At the TPSS level, a 2D sheet of WSSe in Cm, monoclinic (layer count 1) shows a CBM depth below vacuum of 3.69 eV.

According to DFT (PBE), a Bi atom occupying a Pb lattice site (Bi$_\text{Pb}$) (next to 3 S and 3 Se) in ordered PbS$_{0.4}$Se$_{0.6}$ in C2/m, monoclinic (1 in every 15 substituted) has a unit cell dimension a of 14.27 angstrom, a lattice parameter b of 4.338 angstrom, a unit-cell edge length c of 10.70 angstrom, an average distance from the dopant site to its 6 nearest neighbors of 2.952 angstrom and an atomic volume change ΔΩ/Ω$_0$ of -0.136 %.